First-principles data

compound, space group, case, theory, electron affinity [eV]
ordered Cd₀.₆Hg₀.₄Se₀.₂Te₀.₈, R3m, "(112̄0)-oriented surface, 6.8 Å thick", BEEF-vdW, 4.29